Calculated properties

At the r2SCAN level, a Zn atom (bonded to 3 O and 1 H; to 4 O without the defect; 1.69 Å from the defect) at an O vacancy holding one H (charge -1; as H on metal; the missing O was bonded to 2 In and 2 Zn; nearest metals In at 2.0 Å, Zn at 2.0 Å, In at 2.1 Å, Zn at 2.3 Å and Ga at 3.4 Å) in amorphous InGaZnO_x (In/Ga/Zn molar ratio 2/1/2) (remark: such values missed their lab check; a learned potential made the glass; it may ionize in a larger cell; metals trap two of the electrons, and in HSE06 such forms are almost never as stable as charge +1) shows a nuclear quadrupole coupling constant C_Q of ⁶⁷Zn of 31.7 MHz and an asymmetry parameter of the nuclear quadrupole interaction of 0.25.
According to LAK on r2SCAN geometries, a Zn atom (bonded to 4 O; 2.76 Å from the defect) at an O vacancy (charge +2; the missing O was bonded to 4 Zn; nearest metals Zn at 2.1 Å, Zn at 2.6 Å, Zn at 2.7 Å, Zn at 2.8 Å and Zn at 3.4 Å) in amorphous Ga-Zn-O with Ga:Zn = 1:5 (remark: such values missed their lab check; a learned potential made the glass) has a nuclear quadrupole coupling constant C_Q of ⁶⁷Zn of 41.5 MHz.
At the LAK on r2SCAN geometries level, a Zn atom (bonded to 4 O; 3.74 Å from the defect) at an O vacancy (charge +2; the missing O was bonded to 2 Ga and 1 Zn; nearest metals Ga at 1.8 Å, Zn at 2.4 Å, Ga at 2.5 Å, Ga at 3.2 Å and Ga at 3.5 Å) in amorphous Ga-Zn-O with Ga:Zn = 5:1 (remark: such values missed their lab check; a learned potential made the glass) shows a nuclear quadrupole coupling constant C_Q of ⁶⁷Zn of 14.9 MHz.
According to r2SCAN, a Zn atom (bonded to 4 O; 3.50 Å from the defect) at an O vacancy (charge +2; the missing O was bonded to 2 In and 2 Zn; nearest metals Zn at 2.2 Å, Zn at 2.7 Å, In at 2.8 Å, In at 3.0 Å and Zn at 3.1 Å) in amorphous In-Zn oxide (In:Zn = 1:2) (remark: such values missed their lab check; a learned potential made the glass) has a nuclear quadrupole coupling constant C_Q of ⁶⁷Zn of 25.3 MHz and an asymmetry parameter of the nuclear quadrupole interaction of 0.60.
At the r2SCAN level, a Zn atom (neighbours O at 1.94, 1.97, 1.98 and 2.05 Å; nearest metal Zn at 2.49 Å; 3.64 Å from the defect) at interstitial H (charge +1; as a hydroxyl; nearest metals In at 2.6 Å, In at 2.7 Å, In at 2.7 Å, Zn at 2.8 Å and In at 2.9 Å) in amorphous In-Zn-O with In:Zn = 2:1 (remark: such values missed their lab check; a learned potential made the glass; includes a lasting rearrangement of the glass) shows a nuclear quadrupole coupling constant C_Q of ⁶⁷Zn of 26.8 MHz and an asymmetry parameter of the nuclear quadrupole interaction of 0.45.
At the HSE06 on r2SCAN geometries level, a Zn atom (bonded to 5 O at 1.91 to 2.43 Å) in a-InGaZnO4 (cooling rate 3 K/ps) (melt-quench model no. 6, without defects) (remark: such values missed their lab check; a learned potential made the glass) shows a nuclear quadrupole coupling constant C_Q of ⁶⁷Zn of -34.5 MHz.
At the LAK on r2SCAN geometries level, a Zn atom (bonded to 3 O and 1 H; to 3 O without the defect; 1.73 Å from the defect) at interstitial H (charge -1; as H on metal; nearest metals Zn at 1.7 Å, Zn at 1.7 Å, Ga at 2.5 Å, Ga at 3.1 Å and Ga at 3.3 Å) in amorphous Ga-Zn-O with Ga:Zn = 2:1 (remark: such values missed their lab check; a learned potential made the glass; usually not the lowest form at this charge; includes a lasting rearrangement of the glass) shows a nuclear quadrupole coupling constant C_Q of ⁶⁷Zn of 21.0 MHz.
At the LAK on r2SCAN geometries level, a Zn atom (with a share of the trapped electrons; neighbours O at 1.96, 2.01 and 2.15 Å; nearest metal Ga at 2.70 Å; 2.2 Å from the defect) at interstitial H (charge -1; as a hydroxyl; nearest metals Zn at 2.2 Å, Zn at 2.4 Å, Zn at 2.5 Å, In at 3.0 Å and In at 3.1 Å) in amorphous In-Ga-Zn oxide (In:Ga:Zn = 3:2:1) (remark: such values missed their lab check; a learned potential made the glass; the structure isn't a minimum in HSE06; it may ionize in a larger cell; metals trap two of the electrons, and in HSE06 such forms are almost never as stable as charge +1) shows a nuclear quadrupole coupling constant C_Q of ⁶⁷Zn of 23.7 MHz and an asymmetry parameter of the nuclear quadrupole interaction of 0.34.
According to HSE06 on r2SCAN geometries, a Zn atom (bonded to 5 O; to 4 O without the defect; 2.54 Å from the defect) at an O vacancy holding two H (charge +2; as one H on metal and a hydroxyl; the missing O was bonded to 2 Ga and 1 Zn; nearest metals Ga at 1.9 Å, Ga at 1.9 Å, Ga at 3.5 Å, Zn at 3.8 Å and Ga at 3.8 Å) in amorphous Ga-Zn-O with Ga:Zn = 1:1 (remark: such values missed their lab check; a learned potential made the glass; includes a lasting rearrangement of the glass) has a nuclear quadrupole coupling constant C_Q of ⁶⁷Zn of 21.3 MHz.
According to LAK on r2SCAN geometries, a Zn atom (bonded to 3 O and 1 H; to 4 O without the defect; 1.80 Å from the defect) at an O vacancy holding two H (charge +2; as one H on metal and a hydroxyl; the missing O was bonded to 1 Ga and 3 Zn; nearest metals Zn at 1.8 Å, Zn at 1.9 Å, Ga at 2.2 Å, Zn at 2.9 Å and Ga at 3.3 Å) in amorphous InGaZnO_x (In/Ga/Zn molar ratio 1/3/2) (remark: such values missed their lab check; a learned potential made the glass) has a nuclear quadrupole coupling constant C_Q of ⁶⁷Zn of 13.0 MHz.
According to r2SCAN, a Zn atom (bonded to 4 O; 3.62 Å from the defect) at interstitial H (charge -1; as a hydroxyl; nearest metals Zn at 2.6 Å, Zn at 2.7 Å, Zn at 2.9 Å, Ga at 3.0 Å and In at 3.2 Å) in amorphous InGaZnO_x (In/Ga/Zn molar ratio 1/3/6) (remark: such values missed their lab check; a learned potential made the glass; it may ionize in a larger cell; metals trap two of the electrons, and in HSE06 such forms are almost never as stable as charge +1) has a nuclear quadrupole coupling constant C_Q of ⁶⁷Zn of 10.7 MHz and an asymmetry parameter of the nuclear quadrupole interaction of 0.44.
At the r2SCAN level, a Zn atom (bonded to 4 O; 3.76 Å from the defect) at an O vacancy (charge 0; the missing O was bonded to 4 Zn; nearest metals Zn at 1.6 Å, Zn at 1.9 Å, Zn at 1.9 Å, Zn at 3.0 Å and In at 3.6 Å) in amorphous InGaZnO_x (In/Ga/Zn molar ratio 1/1/4) (remark: such values missed their lab check; a learned potential made the glass) shows a nuclear quadrupole coupling constant C_Q of ⁶⁷Zn of 37.7 MHz and an asymmetry parameter of the nuclear quadrupole interaction of 0.60.
According to HSE06 on r2SCAN geometries, a Zn atom (bonded to 3 O and 1 H; to 4 O without the defect; 1.84 Å from the defect) at an O vacancy holding one H (charge +1; as H on metal; the missing O was bonded to 1 In, 1 Ga and 1 Zn; nearest metals Ga at 2.1 Å, Zn at 2.1 Å, In at 2.7 Å, Ga at 2.7 Å and Zn at 3.1 Å) in amorphous In-Ga-Zn oxide (In:Ga:Zn = 1:4:1) (remark: such values missed their lab check; a learned potential made the glass) has a nuclear quadrupole coupling constant C_Q of ⁶⁷Zn of 27.5 MHz.
According to r2SCAN, a Zn atom (bonded to 4 O at 1.94 to 1.97 Å) in amorphous InGaZnO_x (In/Ga/Zn molar ratio 1/1/2) (melt-quench model no. 7, without defects) (remark: such values missed their lab check; a learned potential made the glass; the sign means little, as η is near 1) has a nuclear quadrupole coupling constant C_Q of ⁶⁷Zn of 15.9 MHz and an asymmetry parameter of the nuclear quadrupole interaction of 0.95.
According to LAK on r2SCAN geometries, a Zn atom (bonded to 4 O; 3.86 Å from the defect) at interstitial H (charge -1; as H on metal; nearest metals Ga at 1.6 Å, Zn at 1.8 Å, In at 2.5 Å, Zn at 2.7 Å and Ga at 3.1 Å) in amorphous In-Ga-Zn oxide (In:Ga:Zn = 4:1:1) (remark: such values missed their lab check; a learned potential made the glass; usually not the lowest form at this charge; includes a lasting rearrangement of the glass; the sign means little, as η is near 1) has a nuclear quadrupole coupling constant C_Q of ⁶⁷Zn of 25.2 MHz.
According to r2SCAN, a Zn atom (bonded to 4 O; 3.56 Å from the defect) at an O vacancy (charge +2; the missing O was bonded to 1 In and 3 Zn; nearest metals Zn at 2.0 Å, Zn at 2.2 Å, Zn at 2.5 Å, In at 2.6 Å and In at 3.3 Å) in amorphous In-Zn-O with In:Zn = 1:5 (remark: such values missed their lab check; a learned potential made the glass) has a nuclear quadrupole coupling constant C_Q of ⁶⁷Zn of 27.6 MHz and an asymmetry parameter of the nuclear quadrupole interaction of 0.56.